Simulation summary

crystal & case & method & remark & result \\
\hline
HfO2(-111) (monoclinic, hydroxylated, 2.3 terminal OH + 2.3 bridging OH + 2.3 H2O per nm²) & surface Hf atom (bonded to 6 O, and to O of the adsorbate; 2.0 Å below the adsorbate-free surface's top heavy atom) beside intact adsorbed EtOH, coverage 0.76 per nm² & r2SCAN on r2SCAN+rVV10 geometries & - & Bader charge on Hf in the ground state 2.67 e; net Bader charge of the core-ionized hafnium atom, core-hole charge included 2.82 e \\
monoclinic HfO2(001) slab contacted on both sides by TiN(111) & Hf atom (bonded to 6 O at 2.05 to 2.23 Å and 1 N at 2.17 Å; bonded to the added N; 2.7 Å into the monoclinic HfO2(001) from the electrode's outer plane) at interstitial N (1.4 Å outside the electrode's outer plane) in a stack & DFT-r2SCAN & one small model of the interface & Bader charge on Hf in the ground state 2.58 e; core-hole-induced increase in on-site electron occupation for bands within about 1 eV of E_F 0.71 \\